Computed values

We ran PET-MAD-S 1.6+D3(BJ) (machine-learned potential) on TiSiC2 (space group R3m) and found that its minimum optical phonon frequency ω_min at the Γ point (imaginary modes negative) is 197.6 1/cm. When MoZrN2 (space group P4/mmm) is calculated with PET-OMat-S (machine-learned potential), the minimum optical phonon frequency ω_min at the Γ point (imaginary modes negative) is -163.3 1/cm. We ran GFN1-xTB (tight binding) on NbMoS2Se2 (space group P-6m2, no. 187) and found that its minimum optical phonon frequency ω_min at the Γ point (imaginary modes negative) is 10.27 1/cm. We ran PBE+D3(BJ) on ZrPtS4 (space group C2/m) and found that its minimum optical phonon frequency ω_min at the Γ point (imaginary modes negative) is -121.5 1/cm. When ScAlAs2 (space group P3m1, no. 156) is calculated with DFT (PBE), the minimum optical phonon frequency ω_min at the Γ point (imaginary modes negative) is 51.28 1/cm, the mean high-frequency relative permittivity is 9.733 and the polarization-averaged long-wavelength refractive index is 3.120. We ran r2SCAN+D3(BJ) on AsF5 (arsenic pentafluoride) (space group I4/m, no. 87) and found that its minimum optical phonon frequency ω_min at the Γ point (imaginary modes negative) is -104.5 1/cm, its mean high-frequency relative permittivity is 2.097, its polarization-averaged long-wavelength refractive index is 1.448 and its extraordinary minus ordinary refractive index is 0.066. When NiAgCuIn (space group Pmmm, no. 47) is calculated with vdW-DF-cx, the minimum optical phonon frequency ω_min at the Γ point (imaginary modes negative) is 85.68 1/cm. We ran PBE+D3(BJ) on LiBSe2 (space group R3m, no. 160) and found that its minimum optical phonon frequency ω_min at the Γ point (imaginary modes negative) is 60.66 1/cm. When ordered BaZr0.5Ti0.5S3 (space group Pmm2, no. 25) is calculated with SevenNet-l3i5 (machine-learned potential), the minimum optical phonon frequency ω_min at the Γ point (imaginary modes negative) is -86.49 1/cm. When InAl2 (space group I4/mmm, no. 139) is calculated with DFT (PBEsol), the minimum optical phonon frequency ω_min at the Γ point (imaginary modes negative) is 46.19 1/cm. We ran MACE-MPA-0 (machine-learned potential) on NaCdSb (space group Pnma, no. 62) (biaxial ε_∥ = -0.8%, (001) plane) and found that its minimum optical phonon frequency ω_min at the Γ point (imaginary modes negative) is 38.43 1/cm. When rock-salt yttrium mononitride (+1.6% [110] uniaxial strain, lateral dimensions fixed) is calculated with DFT (PBE), the minimum optical phonon frequency ω_min at the Γ point (imaginary modes negative) is 141.3 1/cm. We ran MACE-MPA-0 (machine-learned potential) on InCu7O4 (space group P2/m, no. 10) and found that its minimum optical phonon frequency ω_min at the Γ point (imaginary modes negative) is 44.80 1/cm. When Bi2O2Te (bismuth oxytelluride) (space group I4/mmm, no. 139) (constrained to the Bi2O2Se lattice) is calculated with CHGNet 0.3.0 (machine-learned potential), the minimum optical phonon frequency ω_min at the Γ point (imaginary modes negative) is 24.38 1/cm. When Li4GeCS6 (space group Cm, no. 8) is calculated with DFT (PBE), the minimum optical phonon frequency ω_min at the Γ point (imaginary modes negative) is 54.10 1/cm. When Na2O (disodium oxide) (space group Pn-3m, no. 224) (at 2 gigapascals) is calculated with DFT-LDA, the minimum optical phonon frequency ω_min at the Γ point (imaginary modes negative) is -92.26 1/cm. We ran DFT (PBE) on GaAl2Sb2As (space group Imm2, no. 44) and found that its minimum optical phonon frequency ω_min at the Γ point (imaginary modes negative) is 64.76 1/cm. We ran PET-OMAD-S (machine-learned potential) on Ge5Si (space group P-3m1, no. 164) and found that its minimum optical phonon frequency ω_min at the Γ point (imaginary modes negative) is 40.90 1/cm. When niningerite (magnesium sulphide) (biaxial ε_∥ = -1.5%, (001) plane) is calculated with DFT (PBE), the minimum optical phonon frequency ω_min at the Γ point (imaginary modes negative) is 199.0 1/cm, the mean high-frequency relative permittivity is 5.371, the polarization-averaged long-wavelength refractive index is 2.318 and the extraordinary minus ordinary refractive index is 0.013. In experiments on unstrained MgS (B1, Fm-3m), the refractive index is 2.271 (at 589 nm). In experiments on unstrained MgS (rock salt, Fm-3m), the electronic permittivity is 5.1. When ZnCdO2 (space group P4/mmm) is calculated with DFT-LDA, the minimum optical phonon frequency ω_min at the Γ point (imaginary modes negative) is -45.47 1/cm. We ran SevenNet-l3i5+D3(BJ) (machine-learned potential) on ZnHg5S6 (space group Pm, no. 6) and found that its minimum optical phonon frequency ω_min at the Γ point (imaginary modes negative) is 14.29 1/cm. We ran DFT (PBEsol) on SiGeN2O (space group P2_1, no. 4) (biaxial ε_∥ = -1%, (100) plane) and found that its minimum optical phonon frequency ω_min at the Γ point (imaginary modes negative) is 159.6 1/cm, its mean high-frequency relative permittivity is 3.718 and its polarization-averaged long-wavelength refractive index is 1.928. When B5N3P2 (space group R3m, no. 160) is calculated with PET-MAD-S 1.6 (machine-learned potential), the minimum optical phonon frequency ω_min at the Γ point (imaginary modes negative) is 182.5 1/cm. When LiDy4ReCd2 (space group R-3m, no. 166) is calculated with SevenNet-l3i5 (machine-learned potential), the minimum optical phonon frequency ω_min at the Γ point (imaginary modes negative) is 22.43 1/cm.